Computed values

1. reaction Ru(dmpd)2* → Ru(dmpd)* + dmpd* on Ru(10-15) precovered with 1.2 dmpd per nm², 1.69 nm² cell, dmpd: 2,4-dimethylpentadienyl: RPBE//rev-vdW-DF2 (remark: an adsorbed state may be short-lived; a lower path may have been missed; the saddle is mainly another motion than the bond's breaking; DFT didn't follow the whole path; the reactant is unbound in this method, so this means little) energy barrier for the surface reaction from the adsorbed initial state 0.13 eV
2. CH₃C(O)₂CC(O)O(ads) → CH₃C(O)O(ads) + CC(O)O(ads) on Rh(100): rev-vdW-DF2 (remark: this method missed its lab check) energy barrier for the surface reaction from the adsorbed initial state 0.75 eV